First-principles data

Task: estimate the rev-vdW-DF2 result for a sheet of B2CTe (space group R3m) (4 layers).
Answer: avg. NN distance rNN 1.794 angstrom, thickness between the outermost atoms 21.41 angstrom and mean interlayer distance 6.112 angstrom

Q: What does PBE+D3(BJ) give for a sheet of AlNbAs2Br2 (space group Pm) (1 layer)?
A: The avg. NN distance rNN is 2.529 angstrom, the thickness between the outermost atoms is 3.365 angstrom, the a-axis length is 3.581 angstrom and the length of lattice vector b is 6.345 angstrom.